First-principles data

GaAl(BO3)2 (space group R-3) by DFT (r2SCAN) => static permittivity 9.0
GaSO₄F (space group #15) by DFT (r2SCAN) => static permittivity 6.9
pyrochlore cadmium osmate by r²SCAN and HSE06 => static permittivity 23.1
ZnCu₂O₄ (space group #141) by DFT (r2SCAN) => static permittivity 11.0
AgLaBaTe₂Se (space group #63) by r²SCAN and r²SCAN+rVV10 => static permittivity 14.3
YSeO₃F (space group #14) by DFT (r2SCAN) => static permittivity 10.5
SrCd2As2 (space group P-3m1) by r²SCAN and r²SCAN+rVV10 => static permittivity 19.2
ZrBa₃F₁₀ (space group #63) by DFT (r2SCAN) => static permittivity 10.8
cesium hexafluorohafnate (space group #164) by DFT (r2SCAN) => static permittivity 7.3
BaBi2Ga2O7 (space group C2) by DFT (r2SCAN) => static permittivity 10.2
Ru₂Ho₂O₇ pyrochlore by PBEsol+U => static permittivity 20.0
fresnoite (TiBa₂Si₂O₈) by DFT (r2SCAN) => static permittivity 13.6 [experiment: static permittivity 11 (fresnoite, tetragonal, single crystal, along c, constant stress)]
Ca₁₀V₃O₂₄P₃F₂ (space group #174) by DFT (r2SCAN) => static permittivity 10.2
brannerite-type MgV2O6 (space group C2/m) by DFT (r2SCAN) => static permittivity 14.2
MoMgLa₂O₆ (space group #14) by r²SCAN+U and HSE06 => static permittivity 23.4
In₃ScY₂Se₆ (space group #12) by r²SCAN and r²SCAN+rVV10 => static permittivity 33.7
Nb₂Si₂O₁₂S (space group #9) by DFT (r2SCAN) => static permittivity 9.4
Zn2InGaO5 (space group P63/mmc) by DFT (r2SCAN) => static permittivity 10.3
MoCaSr₂N₄ (space group #31) by DFT (r2SCAN) => static permittivity 10.9
Pb₂CuB₂O₆ (space group #14) by r²SCAN and HSE06 => static permittivity 18.0
CdBeSe2 (space group Pmn21) by DFT (r2SCAN) => static permittivity 9.4
BABF (space group #176) by DFT (r2SCAN) => static permittivity 9.0
RhSbAs (space group #14) by DFT (r2SCAN) => static permittivity 34.6
CaSbAsO6 (space group P-31c) by DFT (r2SCAN) => static permittivity 9.5